1. amorphous HfO₂ with 6.7×10¹⁴ OH/cm², tetrakis(dimethylamido)hafnium adsorbed on a full inhibitor layer of trimethoxy(phenyl)silane (bound by SiPh(OMe)3 + H* → SiC8H11O2* + CH4O; 2.5 per nm²), simulation cell cross-section 1.19 nm²: transition-state theory on optB88-vdW//r2SCAN+rVV10 (remark: not checked against measurements; one patch of a glass that a learned potential made; with estimated vibrations) activation energy for molecular desorption from the Arrhenius equation at 250 °C 0.98 eV, log10 of the molecular desorption rate constant in s⁻¹ at 150 °C 7.4, log10 of the molecular desorption rate constant in s⁻¹ at 250 °C 9.6, log10 of the molecular desorption rate constant in s⁻¹ at 350 °C 11.1